rhombohedral LaAlO3, interstitial zinc diffusion, path: the lowest for long-range travel, charge +2
functional: PBEsol
remark: rough, as the host's stress is far from linear; not checked against measurements
minimum eigenvalue of ΔPij = Pij(saddle) − ⟨Pij(ground state)⟩, averaged over orientations, P being the elastic dipole tensor (positive for expansion): -9.6 eV
intermediate principal value of the saddle-point elastic dipole tensor relative to the orientation-averaged ground state (positive = expansive): -6.7 eV
ΔP_max, largest principal elastic dipole of the transition state after subtracting the orientation-averaged ground-state dipole (positive for dilatation of the crystal): 27.2 eV